DFT results

crystal; system; functional; remark; energy change on absorbing C from CH₄(g) and releasing 2 H₂(g) (negative if energetically favourable) [eV]; E_rel with respect to C_ads [eV]
interstitial C in the subsurface of Si-terminated CoSi₂(111); 2.0 C nm⁻², minimum-energy subsurface site no deeper than 2.58 Å; rev-vdW-DF2; "this method missed its lab check on pure metals; the thin clean slab is slightly more stable with its upper planes slid"; 2.93; -0.31
interstitial C in the subsurface of Si-terminated TaSi₂(101̄2); 1.0 C nm⁻², minimum-energy subsurface site no deeper than 2.15 Å; RPBE on rescaled rev-vdW-DF2 geometries; the same calculation in rev-vdW-DF2 missed its lab check on pure metals; 2.70; 0.48